Calculated properties

Si(111):H (1 H per top Si), etch step (*Si)3Si(NH2) + HF(g) → (*Si)2SiF(NH2) + *SiH (HF breaking the Si-Si back bond), 1.15 nm² cell by HSE06-D3(BJ)//r2SCAN+rVV10 with a ωB97M-V cluster correction (remark: not checked against measurements) → adsorption energy E_ads before reaction (negative = exothermic) -0.47 eV, energy of the product state with respect to the non-interacting reactants -0.44 eV
F-terminated α-quartz SiO₂(0001) (9.7 F/nm²), etch step (*O)SiF3 + COF2(g) → *OCOF + SiF4(g) (COF2 breaking the last Si-O back bond; once the site has reacted with 1 HF), 1.44 nm² cell by rev-vdW-DF2//r2SCAN+rVV10 (remark: not checked against measurements) → adsorption energy E_ads before reaction (negative = exothermic) -0.22 eV, ΣE(isolated products) − ΣE(isolated reactants) -0.28 eV, energy change on forming the adsorbed products from the separated reactants -0.48 eV, desorption energy of the gas-phase product 0.20 eV